Computed values

Within MACE-MPA-0 (machine-learned potential), monoclinic CoNa₂NiO₄ in No. 12 (+5.4% shear, axes [100] and [010]) is found to have an E_strained − E_unstrained of 4.975 meV/atom and a shear stress τ of 2.857 GPa.